Simulation summary

At the HSE06 hybrid DFT level, CuPdRh₆ [C2/m, no. 12] (C2/m configuration, 83% heteroatomic pairs) shows a density of states N(E) averaged over approximately EF ± 0.4 eV of 0.873 states/eV per atom.

At the DFT (PBEsol) level, B₆Lu₂Mg [P6/mmm, no. 191] (P6/mmm configuration, 67% heteroatomic pairs) shows a density of states N(E) averaged over approximately EF ± 0.4 eV of 0.264 states/eV per atom.

According to HSE06+D3(BJ), AgSb2Br12 [P-1] (+2.4% biaxial strain in the (001) plane, other dimensions held) has a density of states N(E) averaged over approximately EF ± 0.4 eV of 0.213 states/eV per atom.

At the r²SCAN+D3(BJ) level, C₁₂H₈Br₂AuN₄ [P-1, no. 2] (P = 7.5 GPa) (remark: doubtful: the average over energy may be far from the value at the Fermi level itself, and can even change the other way) shows a density of states N(E) averaged over approximately EF ± 0.4 eV of 0.103 states/eV per atom.

At the HISS level, MnPt₉Ta₂ [P4/mmm, no. 123] (cell parameters taken from Zr₂MnPt₉) shows a density of states N(E) averaged over approximately EF ± 0.4 eV of 0.150 states/eV per atom, a spin polarization ratio near the Fermi energy of 1.54 % and a maximum site-projected spin moment of 4.620 μ_B.

At the LAK level, AgPAsN [C2] (C2 order with 50% unlike pairs) (remark: doubtful: the cells may differ in a second way, such as a distortion that only some of them made, so their differences needn't come from the stated change) shows a density of states N(E) averaged over approximately EF ± 0.4 eV of 0.219 states/eV per atom.

At the MS0 level, Ag₅Al₆ [Immm, no. 71] (P = 4.5 GPa) shows a density of states N(E) averaged over approximately EF ± 0.4 eV of 0.290 states/eV per atom.

According to DFT (PBEsol), CoCuIrRh [P3m1, no. 156] (spin arrangement: tetrahedral) has a density of states N(E) averaged over approximately EF ± 0.4 eV of 1.442 states/eV per atom and a maximum site-projected spin moment of 1.450 μ_B.

At the BEEF-vdW level, Co₄Fe₁₁MnNi₂Pd₂ [I4mm, no. 107] (cell parameters taken from MnFe₁₁Pt₄Pd₂Ni₂) shows a density of states N(E) averaged over approximately EF ± 0.4 eV of 0.941 states/eV per atom, a spin polarization ratio near the Fermi energy of -48.01 % and a maximum site-projected spin moment of 3.039 μ_B.

At the DFT-LDA level, Al₅Fe [P-62m, no. 189] (FM state) shows a density of states N(E) averaged over approximately EF ± 0.4 eV of 0.495 states/eV per atom and a maximum site-projected spin moment of 0.000 μ_B.

At the DFT (PBEsol) level, Ni3Ag6InSb [Cm] (+0.5% uniaxial strain along [010]) shows a density of states N(E) averaged over approximately EF ± 0.4 eV of 0.522 states/eV per atom, a strain energy of 0.069 meV/atom and a tension-positive uniaxial stress of 0.163 GPa.

At the DFT (PBEsol) level, As₅Hf₂PY₄ [Cm, no. 8] (+2.4% [010] uniaxial strain) shows a density of states N(E) averaged over approximately EF ± 0.4 eV of 0.288 states/eV per atom, a strain energy of 5.077 meV/atom and a tension-positive uniaxial stress of 3.158 GPa.

At the AM05 level, Ag₂Au₄HgInMg₄ [P2/m, no. 10] shows a density of states N(E) averaged over approximately EF ± 0.4 eV of 0.256 states/eV per atom.

At the r2SCAN meta-GGA level, AuCu₂GaTe₄ [Fmm2, no. 42] shows a density of states N(E) averaged over approximately EF ± 0.4 eV of 0.519 states/eV per atom.

At the r²SCAN+rVV10 level, MgCdCu3Sn [P63mc] shows a density of states N(E) averaged over approximately EF ± 0.4 eV of 0.214 states/eV per atom.

At the r2SCAN meta-GGA level, AuCuIn₂Pd₆ [P-1, no. 2] ((001) in-plane biaxial strain of +0.8%) shows a density of states N(E) averaged over approximately EF ± 0.4 eV of 0.382 states/eV per atom, a strain energy of 1.663 meV/atom and an average in-plane normal stress (+ tensile, − compressive) of 2.020 GPa.

According to WC, Ca₈Ni₃Pt [Pm, no. 6] has a density of states N(E) averaged over approximately EF ± 0.4 eV of 0.767 states/eV per atom.

At the r²SCAN+D3(BJ)-ATM level, C₁₀H₁₂Cl₂AgN₄O₂ [P-1, no. 2] (P = 6 GPa) (remark: doubtful: the average over energy may be far from the value at the Fermi level itself, and can even change the other way) shows a density of states N(E) averaged over approximately EF ± 0.4 eV of 0.086 states/eV per atom.

According to HSE06 hybrid DFT, GePd₂SiTi₂ [P2₁/m, no. 11] (P = 8 GPa) (remark: doubtful: the average over energy may be far from the value at the Fermi level itself, and can even change the other way) has a density of states N(E) averaged over approximately EF ± 0.4 eV of 0.211 states/eV per atom.

At the DFT (PBEsol) level, Al₁₂V [Im-3, no. 204] shows a density of states N(E) averaged over approximately EF ± 0.4 eV of 0.533 states/eV per atom.

According to optB88-vdW, Al₆HfTiTl₄ [I-42m, no. 121] has a density of states N(E) averaged over approximately EF ± 0.4 eV of 0.461 states/eV per atom.

According to r²SCAN+D3(BJ), HfSe₈TaZr₂ [P2/m, no. 10] (+2.4% [100] uniaxial strain) has a density of states N(E) averaged over approximately EF ± 0.4 eV of 0.312 states/eV per atom, a strain energy of 5.045 meV/atom and a tension-positive uniaxial stress of 2.757 GPa.

According to r2SCAN meta-GGA, Cu₂Ga₂HfZr [P-6m2, no. 187] (-0.5% [0001] uniaxial strain) has a density of states N(E) averaged over approximately EF ± 0.4 eV of 0.622 states/eV per atom, a strain energy of 0.240 meV/atom and a tension-positive uniaxial stress of -0.476 GPa.

At the SG4 level, Ba5Ga5Sn [P-6m2] (+2.4% biaxial strain in the (0001) plane) shows a density of states N(E) averaged over approximately EF ± 0.4 eV of 0.428 states/eV per atom.